DFT results

| compound | case | functional | remark | result |
|---|---|---|---|---|
| wurtzite Al0.75Sc0.25N doped with Ti (12.5% of cation sites), charge-compensated by cation vacancies (4.17% of cation sites) | 0 GPa, Al28Sc12Ti6N48 quasirandom supercell, single configuration, one polar domain | PBEsol | the same calculation in r2SCAN+rVV10 missed its lab check; uncertain, as one strain is very soft; functionals disagree widely | piezoelectric constant d33 104.1 pm/V |
| wurtzite polymorph of AlN with P substituting for 2.08 of every 100 anions | σ = 0, Al48PN47 supercell, monodomain | PBEsol | the same calculation in r2SCAN+rVV10 missed its lab check | piezoelectric constant d33 6.1 pm/V; piezoelectric constant d31 -2.5 pm/V; piezoelectric constant d15 -3.1 pm/V; piezoelectric constant d33,f of a clamped film (along c) 4.59 pm/V |
| Er-substituted wurtzite GaN (8.33% cation-site substitution) | 0 GPa, Ga44Er4N48 quasirandom supercell, single configuration, one polar domain | PBEsol | the same calculation in r2SCAN+rVV10 missed its lab check | piezoelectric constant d33 4.8 pm/V; piezoelectric constant d31 -2.2 pm/V; piezoelectric constant d15 -3.5 pm/V; piezoelectric constant d33,f of a clamped film (along c) 3.28 pm/V |
| wurtzite GaN with 8.33% Zn and 8.33% Zr on the cation sublattice | 0 GPa, Ga40Zn4Zr4N48 quasirandom supercell, single configuration, one polar domain | r²SCAN | the same calculation in r2SCAN+rVV10 missed its lab check | piezoelectric constant d33 4.7 pm/V; piezoelectric constant d31 -2.1 pm/V; piezoelectric constant d15 -3.2 pm/V; piezoelectric constant d33,f of a clamped film (along c) 3.40 pm/V |
| wurtzite Al0.67Sc0.33N doped with Ti (18.8% of cation sites), charge-compensated by cation vacancies (6.25% of cation sites) | 0 GPa, Al20Sc16Ti9N48 quasirandom supercell, single configuration, one polar domain | r2SCAN+rVV10 | this method missed its lab check | piezoelectric constant d33 219.1 pm/V; piezoelectric constant d31 -71.6 pm/V; piezoelectric constant d15 -0.2 pm/V; piezoelectric constant d33,f of a clamped film (along c) 52.51 pm/V |
| wurtzite GaN with Er on 16.7% of the cation sites | stress-free, one quasi-random Ga40Er8N48 cell, single domain | PBEsol | the same calculation in r2SCAN+rVV10 missed its lab check | piezoelectric constant d33 7.3 pm/V; piezoelectric constant d31 -3.3 pm/V; piezoelectric constant d15 -4.2 pm/V; piezoelectric constant d33,f of a clamped film (along c) 4.66 pm/V |
| scandium-doped wurtzite AlN (16.7% of cation sites) with dopants filling consecutive basal planes in turn | σ = 0, Al40Sc8N48 supercell, monodomain | PBEsol | - | piezoelectric constant d33 8.5 pm/V; piezoelectric constant d31 -3.5 pm/V; piezoelectric constant d15 -4.2 pm/V; piezoelectric constant d33,f of a clamped film (along c) 5.64 pm/V |
| polar Pca2₁ HfO2 with cation-site Al and anion-site F fractions of 6.25% and 3.12% respectively | stress-free, one Hf30Al2O62F2 SQS, monodomain, 1 = long axis, 3 = polarization direction with fluorite as the nonpolar reference | PBEsol | not checked against measurements | piezoelectric constant d33 -3.0 pm/V; piezoelectric constant d31 -6.1 pm/V; piezoelectric constant d32 0.0 pm/V; piezoelectric constant d15 -15.5 pm/V; piezoelectric constant d24 9.8 pm/V; piezoelectric constant d33,f of a clamped film (along c) -4.50 pm/V |
| polar orthorhombic (Pca21) ZrO2 with Ga on 6.25% of the cation sites and F on 3.12% of the anion sites | stress-free, one quasi-random Zr30Ga2O62F2 cell, single domain, axis 1 the long one and 3 along the polarization as counted from fluorite | r²SCAN | not checked against measurements | piezoelectric constant d33 -1.6 pm/V; piezoelectric constant d31 -6.1 pm/V; piezoelectric constant d32 -2.7 pm/V; piezoelectric constant d15 -7.2 pm/V; piezoelectric constant d24 10.8 pm/V; piezoelectric constant d33,f of a clamped film (along c) -3.99 pm/V |
| wurtzite Al0.67Sc0.33N in which Zn replaces 4.17% of the cations and O replaces 4.17% of the anions | 0 GPa, Al30Sc16Zn2N46O2 quasirandom supercell, single configuration, one polar domain | r2SCAN+rVV10 | this method missed its lab check | piezoelectric constant d33 28.8 pm/V; piezoelectric constant d31 -9.9 pm/V; piezoelectric constant d15 -2.3 pm/V; piezoelectric constant d33,f of a clamped film (along c) 15.12 pm/V |
| polar Pca2₁ HfO2 with cation-site Al and anion-site F fractions of 3.12% and 1.56% respectively | stress-free, one Hf31AlO63F SQS, monodomain, 1 = long axis, 3 = polarization direction with fluorite as the nonpolar reference | LDA | not checked against measurements | piezoelectric constant d33 -2.3 pm/V; piezoelectric constant d31 -2.2 pm/V; piezoelectric constant d32 -1.9 pm/V; piezoelectric constant d15 -2.4 pm/V; piezoelectric constant d24 7.2 pm/V; piezoelectric constant d33,f of a clamped film (along c) -3.69 pm/V |
| Y-substituted wurtzite GaN (8.33% cation-site substitution) | 0 GPa, Ga44Y4N48 quasirandom supercell, single configuration, one polar domain | PBEsol | the same calculation in r2SCAN+rVV10 missed its lab check | piezoelectric constant d33 5.1 pm/V; piezoelectric constant d31 -2.4 pm/V; piezoelectric constant d15 -3.7 pm/V; piezoelectric constant d33,f of a clamped film (along c) 3.52 pm/V |
| wurtzite AlN with 4.17% B and 4.17% La on the cation sublattice | 0 GPa, Al44B2La2N48 quasirandom supercell, single configuration, one polar domain | HSE06 | the same calculation in r2SCAN+rVV10 missed its lab check | piezoelectric constant d33 5.8 pm/V; piezoelectric constant d31 -2.4 pm/V; piezoelectric constant d15 -3.7 pm/V; piezoelectric constant d33,f of a clamped film (along c) 4.32 pm/V |
| polar Pca2₁ phase of ZrO2 with 3.12 cat.% La and 3.12 cat.% Nb | stress-free, one Zr30LaNbO64 SQS, monodomain, 1 = long axis, 3 = polarization direction with fluorite as the nonpolar reference | r2SCAN+rVV10 | not checked against measurements | piezoelectric constant d33 -3.1 pm/V; piezoelectric constant d31 -3.7 pm/V; piezoelectric constant d32 -2.8 pm/V; piezoelectric constant d15 -3.2 pm/V; piezoelectric constant d24 9.2 pm/V; piezoelectric constant d33,f of a clamped film (along c) -5.14 pm/V |
| polar Pca2₁ HfO2 containing Pb on 3.12% of cation sites together with compensating O-site vacancies on 1.56% of O sites | stress-free, one Hf31PbO63 SQS, monodomain, 1 = long axis, 3 = polarization direction with fluorite as the nonpolar reference | r²SCAN | not checked against measurements | piezoelectric constant d33 -1.4 pm/V; piezoelectric constant d31 -3.9 pm/V; piezoelectric constant d32 -2.3 pm/V; piezoelectric constant d15 -3.4 pm/V; piezoelectric constant d24 6.5 pm/V; piezoelectric constant d33,f of a clamped film (along c) -3.11 pm/V |
| wurtzite-structure GaN with an overall cation-site Sc fraction of 41.7% and the dopants placed only in every other basal plane | σ = 0, Ga28Sc20N48 supercell, monodomain | r2SCAN+rVV10 | this method missed its lab check | piezoelectric constant d33 10.8 pm/V; piezoelectric constant d31 -4.3 pm/V; piezoelectric constant d15 -5.0 pm/V; piezoelectric constant d33,f of a clamped film (along c) 6.30 pm/V |
| wurtzite AlN with 12.5% In and 12.5% La on the cation sublattice | 0 GPa, Al36In6La6N48 quasirandom supercell, single configuration, one polar domain | PBEsol | the same calculation in r2SCAN+rVV10 missed its lab check | piezoelectric constant d33 9.0 pm/V; piezoelectric constant d31 -4.0 pm/V; piezoelectric constant d15 -7.4 pm/V; piezoelectric constant d33,f of a clamped film (along c) 5.90 pm/V |
| wurtzite GaN with 4.17% Ca and 2.08% Nb on the cation sublattice | 0 GPa, Ga45Ca2NbN48 quasirandom supercell, single configuration, one polar domain | r²SCAN | the same calculation in r2SCAN+rVV10 missed its lab check | piezoelectric constant d33 3.2 pm/V; piezoelectric constant d31 -1.6 pm/V; piezoelectric constant d15 -3.1 pm/V; piezoelectric constant d33,f of a clamped film (along c) 2.28 pm/V |
| Lu-substituted wurtzite Al0.75Sc0.25N (4.17% cation-site substitution) | 0 GPa, Al34Sc12Lu2N48 quasirandom supercell, single configuration, one polar domain | r2SCAN+rVV10 | this method missed its lab check | piezoelectric constant d33 16.0 pm/V; piezoelectric constant d31 -6.0 pm/V; piezoelectric constant d15 -2.7 pm/V; piezoelectric constant d33,f of a clamped film (along c) 9.48 pm/V |
| wurtzite Zn0.67Mg0.33O doped with Hf (2.08% of cation sites), charge-compensated by cation vacancies (2.08% of cation sites) | 0 GPa, Zn30Mg16HfO48 quasirandom supercell, single configuration, one polar domain | r²SCAN | the same calculation in r2SCAN+rVV10 missed its lab check | piezoelectric constant d33 25.9 pm/V; piezoelectric constant d31 -10.2 pm/V; piezoelectric constant d15 -9.0 pm/V; piezoelectric constant d33,f of a clamped film (along c) 11.90 pm/V |
| Pca2_1 Hf0.5Zr0.5O2:Y with 6.25% Y on the cation sublattice and 1.56% compensating plus 3.12% uncompensated V_O on the O sublattice | stress-free, one Hf15Zr15Y2O61 SQS, monodomain, 1 = long axis, 3 = polarization direction with fluorite as the nonpolar reference | r2SCAN+rVV10 | not checked against measurements | piezoelectric constant d33 -3.6 pm/V; piezoelectric constant d31 -0.9 pm/V; piezoelectric constant d32 -2.5 pm/V; piezoelectric constant d15 -2.2 pm/V; piezoelectric constant d24 7.5 pm/V; piezoelectric constant d33,f of a clamped film (along c) -4.81 pm/V |
| wurtzite Al0.67Sc0.33N with 4.17% Mg and 4.17% Hf on the cation sublattice | 0 GPa, Al28Sc16Hf2Mg2N48 quasirandom supercell, single configuration, one polar domain | PBEsol | the same calculation in r2SCAN+rVV10 missed its lab check | piezoelectric constant d33 45.2 pm/V; piezoelectric constant d31 -15.9 pm/V; piezoelectric constant d15 -2.4 pm/V; piezoelectric constant d33,f of a clamped film (along c) 18.54 pm/V |
| wurtzite AlN with 12.5% Li and 25% Si on the cation sublattice | 0 GPa, Al30Si12Li6N48 quasirandom supercell, single configuration, one polar domain | r²SCAN | the same calculation in r2SCAN+rVV10 missed its lab check | piezoelectric constant d33 5.0 pm/V; piezoelectric constant d31 -2.0 pm/V; piezoelectric constant d15 -2.1 pm/V; piezoelectric constant d33,f of a clamped film (along c) 3.99 pm/V |
| wurtzite Al0.75Sc0.25N with Si on 6.25% of the cation sites and compensating vacancies on 2.08% of the cation sites | stress-free, one quasi-random Al32Sc12Si3N48 cell, single domain | r2SCAN+rVV10 | this method missed its lab check | piezoelectric constant d33 14.0 pm/V; piezoelectric constant d31 -4.8 pm/V; piezoelectric constant d15 -2.8 pm/V; piezoelectric constant d33,f of a clamped film (along c) 9.25 pm/V |